DFT results

* CaGeBr4(0001) (space group R-3m): r²SCAN+rVV10 semi-local DFT electron affinity (EA) 4.33 eV, depth of the valence band maximum below the vacuum level in semilocal DFT 6.76 eV
* La2Ti3O9 (space group C2/m): HSE06 hybrid DFT calculated electronic band gap E_g with SOC included 3.57 eV
* MgAl2SiN4 (space group Pc): HSE06 hybrid DFT smallest HSE06 direct gap between the first and second conduction bands near the band edge (up to 5 eV) 1.19 eV
* rubidium calcium bromide (RbCaBr3) (space group Pnma): r²SCAN+rVV10 total magnetic moment per atom 0.00 μ_B/atom